compound; case; functional; remark; result
GaN(10-10), with one F on each top Ga and one H on each top N; "surface N atom (bonded to 3 Ga; accepting an H bond from N; 1.6 Å below the adsorbate-free surface's top heavy atom) beside reacted Hf(NMe2)4 (turned into C8H25HfN4 (with H from the slab, on F)), 1.01 nm⁻² coverage"; HSE06 ΔSCF on r2SCAN+rVV10 geometries; "its lab check passed, but had no case like this; other products may be lower"; "N 1s binding energy (referenced to the vacuum level of the adsorbate-free surface, calibrated to one measured line) 402.89 eV; N 1s binding energy shift relative to the substrate peak -0.98 eV"
bilayer of a-HfO2 on top of a-InGaZn4O7; "added N atom (bonded to 1 H at 1.02 Å, 2 Ga at 1.90 to 1.91 Å and 1 Zn at 2.00 Å; 6.7 Å into the amorphous InGaZn4O7 from the interface) at N on O's site with added H (charge 0; 6.8 Å into the amorphous InGaZn4O7 from the interface) in a stack"; PBEsol ΔSCF on HSE06 geometries; "atoms' shifts narrowly missed their lab check; one small model of the interface"; N 1s core level to amorphous InGaZn4O7 VBM energy separation (calibrated to one measured peak) 396.42 eV
pristine (-111) facet of m-ZrO2; N atom (bonded to 3 Si, and to Zr of the surface) of intact adsorbed trisilylamine, 0.75 nm⁻² coverage; PBEsol ΔSCF on r2SCAN+rVV10 geometries; "its lab check passed, but had no case like this; at best metastable, as a reacted form is lower"; N 1s binding energy (referenced to the vacuum level of the adsorbate-free surface, calibrated to one measured line) 402.56 eV
bare (0001) β-Si3N4; "surface N atom (bonded to 2 Si, and to B of the adsorbate; 0.2 Å below the adsorbate-free surface's top heavy atom) beside reacted BF3 (split into BF2 (on N and Si) and F (on Si)), 0.67 nm⁻² coverage"; r2SCAN ΔSCF on r2SCAN+rVV10 geometries; "its lab check passed, but had no case like this; the surface is metastable, as it has a lower form; other products may be lower"; "N 1s binding energy (referenced to the vacuum level of the adsorbate-free surface, calibrated to one measured line) 404.34 eV; N 1s binding energy shift relative to the substrate peak 1.70 eV; initial-state contribution to the substrate-referenced nitrogen 1s binding-energy shift 1.18 eV; N 1s core-level shift from the substrate line (final-state part only) 0.52 eV"
AlN(10-10) slab with each top Al terminated by a single NH2 and each top N by a single H; "surface N atom (bonded to 2 H and Al, and to Ti of the adsorbate; 0.1 Å above the adsorbate-free surface's top heavy atom; one of 2 alike) beside intact adsorbed TiCl4, 1.08 nm⁻² coverage"; PBEsol ΔSCF on r2SCAN+rVV10 geometries; its lab check passed, but had no case like this; "N 1s binding energy (referenced to the vacuum level of the adsorbate-free surface, calibrated to one measured line) 402.45 eV; N 1s binding energy shift relative to the substrate peak 1.51 eV"
(101)-oriented α-cristobalite SiO2 with 4.9 × 10¹⁴ surface NH2 groups/cm²; "N atom (in C6H18N3Zr; bonded to 2 C and Zr; one of 3 alike) of the adsorbed product of the step N-H* + Zr(NMe2)4 → N-Zr(NMe2)3* + HNMe2, 0.61 nm⁻² coverage"; r2SCAN ΔSCF on r2SCAN+rVV10 geometries; "its lab check passed, but had no case like this; one of several forms of this termination; the surface is metastable, as it has a lower form; the product may have lower forms"; N 1s binding energy (referenced to the vacuum level of the adsorbate-free surface, calibrated to one measured line) 401.85 eV
bare Si(100) slab with p(2×2) dimer buckling; "N atom (in C8H21N2Si; bonded to H, C and Si, and to Si of the surface) of reacted SiH2(NHtBu)2 (split into C8H21N2Si (on Si) and H (on Si)), 0.42 nm⁻² coverage"; HSE06 ΔSCF on r2SCAN+rVV10 geometries; "its lab check passed, but had no case like this; other products may be lower"; N 1s binding energy (referenced to the vacuum level of the adsorbate-free surface, calibrated to one measured line) 404.78 eV
bare Ir(111); "N atom (in C4H12N2Si; bonded to 2 C and Si, and to Ir of the surface) of reacted SiH2(NMe2)2 (split into C4H12N2Si (on Ir) and 2 × H (on Ir)), coverage 0.98 per nm²"; RPBE ΔSCF on r2SCAN+rVV10 geometries; "its lab check passed, but had no case like this; other products may be lower"; BE(N 1s) relative to the Fermi edge with single-line experimental calibration 398.95 eV
hydroxylated hexagonal (wurtzite) ZnO(10-10) with terminal OH at 3.0, bridging OH at 3.0 and H2O at 3.0 per nm²; "N atom (in C6H18HfN3; bonded to 2 C and Hf; one of 3 alike) of the adsorbed product of the step O-H* + Hf(NMe2)4 → O-Hf(NMe2)3* + HNMe2, 0.75 nm⁻² coverage"; r2SCAN ΔSCF on r2SCAN+rVV10 geometries; "its lab check passed, but had no case like this; the product may have lower forms"; N 1s binding energy (referenced to the vacuum level of the adsorbate-free surface, calibrated to one measured line) 401.92 eV
bare Ru(0001) slab; N atom (bonded to 2 C and W) of intact adsorbed W(NtBu)2(NMe2)2, 0.63 nm⁻² coverage; r2SCAN ΔSCF on r2SCAN+rVV10 geometries; "its lab check passed, but had no case like this; partly dissociated, with a bond stretched by over 18%; at best metastable, as a reacted form is lower"; BE(N 1s) relative to the Fermi edge with single-line experimental calibration 398.07 eV
orthorhombic Hf0.5Zr0.5O2 thin film between (111)-oriented TiN electrodes, with 5.6 additional oxygen atoms per square nanometer; "N atom (bonded to 6 Ti at 2.15 to 2.17 Å; 3.0 Å from the defect's centre; 3.5 Å into the electrode from the electrode's outer plane that the polarization points away from) at O on N's site (3.5 Å into the electrode from the electrode's outer plane that the polarization points towards) in a stack"; r2SCAN ΔSCF; "atoms' shifts narrowly missed their lab check; one small model of the interface; the oxide has a head-to-head domain wall"; "N 1s CEBE (zero at EF, scale calibrated to one measured line) 396.99 eV; shift in the nitrogen 1s binding energy from its average in the interior of the electrode in the structure without the defect 0.01 eV"
clean NiSi(010) (Pnma setting, b the shortest axis); "N atom (bonded to 2 C and Sn; one of 2 alike) of intact adsorbed Sn(NMe2)4, 0.44 nm⁻² coverage"; RPBE ΔSCF on r2SCAN+rVV10 geometries; "its lab check passed, but had no case like this; the thin slab distorts; the surface is metastable, as it has a lower form; at best metastable, as a reacted form is lower"; BE(N 1s) relative to the Fermi edge with single-line experimental calibration 397.20 eV
hydroxylated monoclinic HfO2(-111), with 2.3 terminal OH, 2.3 bridging OH and 2.3 H2O per nm²; "N atom (in C8H24N4Ta; bonded to 2 C and Ta, and to Hf of the surface) of the adsorbed product of the step O-H* + Ta(NMe2)5 → O-Ta(NMe2)4* + HNMe2, coverage 0.76 per nm²"; PBEsol ΔSCF on r2SCAN+rVV10 geometries; "its lab check passed, but had no case like this; the product may have lower forms"; N 1s binding energy (referenced to the vacuum level of the adsorbate-free surface, calibrated to one measured line) 402.57 eV
θ-TaN(0001), with a full layer of NH in the places of the next N; "surface N atom (bonded to H and 3 Ta, and to Hf of the adsorbate; 0.1 Å above the adsorbate-free surface's top heavy atom; one of 2 alike) beside the adsorbed product of the step N-H* + Hf(NMe2)4 → N-Hf(NMe2)3* + HNMe2, 1.12 nm⁻² coverage"; r2SCAN ΔSCF on r2SCAN+rVV10 geometries; "its lab check passed, but had no case like this; an idealized termination; the program warned about the relaxation's electronic state; the slab is probably too thin, so it may be 0.4 eV off; the product may have lower forms"; "BE(N 1s) relative to the Fermi edge with single-line experimental calibration 396.77 eV; N 1s binding energy shift relative to the substrate peak -1.13 eV; initial-state contribution to the substrate-referenced nitrogen 1s binding-energy shift -1.38 eV; N 1s core-level shift from the substrate line (final-state part only) 0.25 eV"
anatase TiO2(001) hydroxylated to 4.7 terminal OH groups/nm²; "N atom (in C6H18N3Zr; bonded to 2 C and Zr) of the adsorbed product of the step O-H* + Zr(NMe2)4 → O-Zr(NMe2)3* + HNMe2, 0.78 nm⁻² coverage"; HSE06 ΔSCF on r2SCAN+rVV10 geometries; "its lab check passed, but had no case like this; the real surface's full reconstruction is left out; the product may have lower forms"; N 1s binding energy (referenced to the vacuum level of the adsorbate-free surface, calibrated to one measured line) 403.06 eV
bare Ge(100) slab with p(2×2) dimer buckling; "N atom (in C8H24N4Ta; bonded to 2 C and Ta; N-C 1.45 to 1.46 Å, N-Ta 1.97 Å) of reacted Ta(NMe2)5 (split into C8H24N4Ta (on Ge) and C2H6N (on Ge)), 0.78 nm⁻² coverage"; HSE06 ΔSCF on r2SCAN+rVV10 geometries; "its lab check passed, but had no case like this; other products may be lower"; N 1s binding energy (referenced to the vacuum level of the adsorbate-free surface, calibrated to one measured line) 403.63 eV